* clean C54-TiSi2(001), surface Ti atom (bonded to 2 H and 8 Si, and to B of the adsorbate; level with the adsorbate-free surface's top heavy atom) beside intact adsorbed B2H6, coverage = 0.64/nm2: RPBE ΔSCF on r2SCAN+rVV10 geometries (remark: its lab check passed, but had no case like this; the thin slab distorts; the surface is metastable, as it has a lower form; at best metastable, as a reacted form is lower) ΔE_B(Ti 2p3/2) relative to the substrate line 0.44 eV
* TiN(111), with a full layer of O in the places of the next N, and H on one O in three, surface Ti atom (bonded to 2 O and 3 N, and to N of the adsorbate; 1.1 Å below the adsorbate-free surface's top heavy atom; one of 2 alike) beside intact adsorbed NO, coverage 1.08 per nm²: RPBE ΔSCF on r2SCAN+rVV10 geometries (remark: its lab check passed, but had no case like this; an idealized termination; a bond of the surface opens) ΔE_B(Ti 2p3/2) relative to the substrate line 0.31 eV